1. In5N4P (R3m): r2SCAN+D4+SOC cell volume per atom 17 Å³/atom
2. InCs3Br4 (I4/mmm): DFT-r2SCAN harmonic mean of the directional hole effective masses 0.700 m_e, polycrystalline shear modulus in the Voigt-Reuss-Hill approximation 5.27 GPa, aggregate Young's modulus Y (VRH) 14.00 GPa, elastic tensor component C11 31.45 GPa, elastic tensor component C12 4.06 GPa, elastic tensor component C13 4.63 GPa
3. BaSrLa2Ti4O12 (I4/mmm): DFT-r2SCAN ρ 5.976 g/cm^3, mean nearest-neighbor separation 2.126 angstrom, length of lattice vector a 5.591 angstrom, lattice constant c 15.75 angstrom, mean nearest-neighbour (NN) distance of barium for a coordination number of 12 2.852 angstrom, mean nearest-neighbour (NN) distance of strontium for a coordination number of 12 2.836 angstrom
4. LuCuO2 (R-3m), Hf substituting for Lu, 1 in 7: DFT-PBEsol ΔE_sub 1.7 eV
5. θ-TaN (P-6m2), point defect Zn_Ta, 1 in every 18 substituted: DFT-r2SCAN ΔE_sub 4.4 eV
6. Sn3GaMg4 (P4/mmm), point defect Sn_i×, 32-atom supercell, referenced to the pure elements: DFT-HSE06 (remark: doubtful: it includes the strain energy of another functional's geometry) E_f 0.9 eV
7. KTiS2 (R3m), neutral S vacancy (site 2 of 2), 28-atom cell: DFT (LDA) DOS near EF (about ±0.4 eV) 0.646 states/eV per atom
8. SnAlAgSe4 (Imma), point defect Si_Al, 1 in every 4 substituted: N12 ΔE_sub 1.5 eV
9. Cu3Pt (Pm-3m), point defect Na_Pt, with 25% sodium: DFT-r2SCAN DOS near EF (about ±0.4 eV) 0.324 states/eV per atom
10. Ga4InPAs4 (Imm2): PET-MAD-S 1.6 (machine-learned potential) wavenumber of the lowest-lying optical phonon at the Brillouin zone centre (negative if imaginary) 51.72 1/cm
11. Ag4RuY5 (P4/mmm): DFT-PBEsol DOS near EF (about ±0.2 eV) 0.676 states/eV per atom
12. Cu2AgLiBa2As4 (P-4m2): DFT-r2SCAN cell volume per atom 21 Å³/atom
13. SnGeBi4Te8 (P2/m), 2D sheet, layer count 1: HSEsol calculated Eg^dir 1.267 eV, harmonic mean of the directional hole effective masses 0.409 m_e
14. chalcopyrite ZnSiAs2, point defect Cd_Zn, 1 in every 8 substituted: DFT-r2SCAN length of lattice vector a 5.646 angstrom, lattice constant c 10.93 angstrom, average distance from the dopant site to its 4 nearest neighbors 2.584 angstrom, change in average atomic volume 1.472 %
15. Ge3O4 (Pbam): DFT-r2SCAN ΔEf -1.4 eV atom⁻¹
16. CaSrNaKBr6 (R3): HSE06+BSE index of refraction at 589 nm (excitons included) 1.872